We ran HSE06-D3(BJ)//r2SCAN+rVV10 on the reaction N (adatom) + As (top layer) → N (top layer) + As (adatom) (incorporation of an adatom) on clean (110) face of GaAs (A = 1.35 nm² per surface cell) (remark: not checked against measurements; includes a rearrangement of the surface) and found that its incorporation energy (negative if favourable) is -0.74 eV.